First-principles data

Ga$_{4}$AlN$_{3}$Sb$_{2}$ [R3m] | PET-MAD-S 1.6 (machine-learned potential) (remark: without LO-TO splitting) | maximum zone-center phonon frequency (no LO-TO splitting) 742 1/cm
ZrHf2SSe5 [P3m1] | rVV10 (remark: without LO-TO splitting) | maximum zone-center phonon frequency (no LO-TO splitting) 287 1/cm
Sc$_{2}$N [R$\bar{3}$m] | GGA-PBEsol (remark: without LO-TO splitting) | maximum zone-center phonon frequency (no LO-TO splitting) 479 1/cm
SnGe$_{2}$ [I4$_{1}$/amd] | r²SCAN (remark: without LO-TO splitting) | maximum zone-center phonon frequency (no LO-TO splitting) 249 1/cm
InAl3AsSb3 [Cm], at 3 GPa | r²SCAN (remark: without LO-TO splitting) | maximum zone-center phonon frequency (no LO-TO splitting) 370 1/cm
ClF [P21/c], at 4.5 GPa | rVV10 (remark: without LO-TO splitting) | maximum zone-center phonon frequency (no LO-TO splitting) 610 1/cm
KTlH$_{2}$Cl$_{4}$ [I422] | B3LYP (remark: without LO-TO splitting) | maximum zone-center phonon frequency (no LO-TO splitting) 837 1/cm
Lu$_{3}$TaO$_{7}$ [C222$_{1}$] | GGA-PBEsol (remark: without LO-TO splitting) | maximum zone-center phonon frequency (no LO-TO splitting) 895 1/cm